- Ba₂LaSbO₆ (space group R3̄): r²SCAN formation enthalpy -2.9 eV/atom
- Li₂Sr₅O₅ (space group R3m): r²SCAN formation enthalpy -2.4 eV/atom
- LiMgPt2Sb2 (space group I-42d): r²SCAN formation enthalpy -0.7 eV/atom
- PrNi₂As₂ (space group I4/mmm): r²SCAN formation enthalpy -0.9 eV/atom
- Mg6AuGa2 (space group P-6): r²SCAN formation enthalpy -0.3 eV/atom
- LaMgSn (space group I4/mmm): r²SCAN formation enthalpy -0.7 eV/atom
- SrN (space group C2/m): r²SCAN formation enthalpy -0.7 eV/atom
- LiBe₃GaS₅ (space group P1): r²SCAN formation enthalpy -1.2 eV/atom
- Ac₂MgAuO₆ (space group C2/m): r²SCAN formation enthalpy -2.5 eV/atom
- K₃VS₄ (space group I4̄3m): r2SCAN+rVV10 formation enthalpy -1.3 eV/atom
- Li₂Sc₃O₅ (space group C2/m): r²SCAN formation enthalpy -3.2 eV/atom
- BaThO₃ (space group P4/mbm): r²SCAN formation enthalpy -3.6 eV/atom